DFT results

Mn4AuC2As [P-6m2]; HSE06; mean density of states in a window of roughly ±0.2 eV centred on EF: 0.364 states/eV per atom; spin polarization ratio near the Fermi energy: -13.93 %; maximum spin magnetic moment on a single atom: 3.181 Bohr magnetons
ZrTi5C6 [C2/m], (010) surface, thickness t = 13.9 Å; PBEsol; mean density of states in a window of roughly ±0.2 eV centred on EF: 0.327 states/eV per atom
ordered MoS0.6Se1.4 [Cm]; r2SCAN (remark: doubtful); CBM effective mass: 0.64 m₀
LiRuO3 [P2_1/m], (001) surface, thickness t = 7.1 Å; r2SCAN; γ_surf: 0.91 J/m2